slab of Si(110) whose top-layer atoms are each capped with one H, etch step (*Si)(*SiH)2SiI + I2(g) → (*Si)(*SiH)SiI2 + *SiHI (I2 breaking the Si-Si chain bond), 1.25 nm² cell / r²SCAN+rVV10 / outward dipole moment of the cell with the products adsorbed, relative to the unreacted surface -0.11 e Å
fluorinated bixbyite In2O3(111), with 10.1 F per nm², etch step *InF3 + HF(g) → *InF3-F + H (on 1 O) (HF splitting its H-F bond), at a site with one In that starts bonded to O at 2.09, O at 2.17, O at 2.29, F at 2.11, F at 2.16 and F at 2.24 Å, 1.78 nm² cell / r²SCAN+rVV10 (remark: the surface has many forms, and lower ones may exist) / Δμ_z per cell (TS − initial surface, z pointing out of the surface) -0.04 e Å
slab of Ge(111) whose top-layer atoms are each capped with one H, etch step (*Ge)GeBr3 + HCl(g) → *GeH + GeBr3Cl(g) (HCl breaking the last Ge-Ge back bond), 1.25 nm² cell / r²SCAN+rVV10 / Δμ_z per cell (TS − initial surface, z pointing out of the surface) -0.16 e Å / transition-state Hirshfeld charge of the reacting chlorine atom -0.20 e / transition-state Hirshfeld charge of the reacting hydrogen atom -0.03 e / change in perpendicular dipole moment per cell from the starting surface to the end of the step (positive towards the vacuum, any evolved gas removed) 0.41 e Å
hydroxylated α-Al2O3(0001) with 15.3 bridging OH per nm², reaction O-H* + Si3H8 → O-SiH2(SiH3)* + SiH4 (first ligand exchange), 1.37 nm² cell / r²SCAN+rVV10 / net change over the step in the simulation cell's out-of-plane dipole (positive outwards, initial surface to final surface, any gas-phase product removed) -0.42 e Å
α-cristobalite SiO2(101) at a hydroxyl coverage of 4.9 nm⁻² (one OH per silanol Si), reaction La-O-H* + SiH3(NiPr2) → La-O-SiH3* + HNiPr2 (next cycle's ligand exchange; following O-H* + LaCp3 → O-La(C5H5)2* + CpH and then O-La(C5H5)2* + H2O → O-La(C5H5)(OH)* + CpH and then O-La(C5H5)(OH)* + H2O → O-La(OH)2* + CpH; the grafted La is bonded to two O and two OH of the surface), 1.63 nm² cell / r²SCAN+rVV10 (remark: the reference surface relaxed to a lower form; the starting fragment isn't quite the equation's) / net change over the step in the simulation cell's out-of-plane dipole (positive outwards, initial surface to final surface, any gas-phase product removed) -0.10 e Å
H:Si(001)-2×1, reaction GeH3(g) + H* → GeH4(g) (abstraction by a radical) at a surface Ge atom next to Ge, 2.36 nm² cell / r²SCAN+rVV10 / net change over the step in the simulation cell's out-of-plane dipole (positive outwards, initial surface to final surface, any gas-phase product removed) -0.01 e Å
NH2/NH-terminated β-Si3N4(0001) (6.0 NH2/nm², 6.0 NH/nm²), etch step (*N)2(*NH)Si(OH) + H2O(g) + H2O(g) → (*N)(*NH)Si(OH)2 + *NH + H2O(g) (H2O breaking the Si-N back bond (to *N), with a second H2O as the proton's relay), 1.50 nm² cell / r²SCAN+rVV10 / change in perpendicular dipole moment per cell from the starting surface to the end of the step (positive towards the vacuum, any evolved gas removed) 0.21 e Å
(100) face of MgO with no preadsorbed species, etch step SOCl2(g) → Cl (on 1 Mg) + SOCl (on 2 Mg and 1 O), with the surface's Mg-O parted (SOCl2 breaking its S-Cl bond), 1.41 nm² cell / r²SCAN+rVV10 / outward dipole moment of the cell with the products adsorbed, relative to the unreacted surface -0.93 e Å